Computed values

We ran r2SCAN on Si17N21 in C2/m and found that its ε_∞ (r2SCAN) is 4.20. We ran r2SCAN on SrHg2O2 in C2/m and found that its ε_∞ (r2SCAN) is 5.41. When Li2ZnTeSe in R3m is calculated with r2SCAN, the ε_∞ (r2SCAN) is 5.36. We ran r2SCAN on LaAsTe in Pnma and found that its ε_∞ (r2SCAN) is 16.64. We ran r2SCAN on wolframite InTaO4 in P2/c and found that its ε_∞ (r2SCAN) is 4.50. We ran r2SCAN on LuCd2InS4 in P-3m1 and found that its ε_∞ (r2SCAN) is 6.69. We ran r2SCAN on IrSCl in Pmmn and found that its ε_∞ (r2SCAN) is 17.73. We ran r2SCAN on RbCuSe in P4/nmm and found that its ε_∞ (r2SCAN) is 6.28.